crystal; case; theory; remark; distance from Ca to its nearest atom [Å]
extra Ca atom in PSG with P:Si = 1:8; q = 0, average of the lowest-energy sites of the cells; r2SCAN; "this method missed its lab check; the glass is a bond-switching model"; 2.19
an extra Ca atom in hydrogenated amorphous silicon carbonitride (SiCN:H) with 21% H; charge +2, mean over cells' lowest sites; r2SCAN; "this method missed its lab check; the glass is a bond-switching model; the guest binds to a flaw of the glass in some cells"; 2.39